Simulation summary

crystal  system  theory  remark  shortest bond length Ir-Ir [Å]  longest bond length Ir-Ir [Å]  bond length Ir-F (to the adsorbate) [Å]
Ir(111) slab with a p(2×2) array of O adatoms in threefold fcc positions (¼ monolayer)  surface Ir atom (bonded to 9 Ir, and to F of the adsorbate; 1.2 Å below the adsorbate-free surface's top heavy atom) beside reacted CF2 (split into CF (on Ir and O) and F (on Ir)), areal coverage of 0.98 per square nanometer  r²SCAN+rVV10  other products may be lower  2.68  2.75  1.95